r2SCAN gives ordered Sn$_{0.5}$Ge$_{0.5}$ (Pnnm) a volume of 29 Å^3/atom.